## AgAlP2Se5S (space group P1)
r2SCAN+D3(BJ) results
theoretical minimum direct band gap: 1.897 eV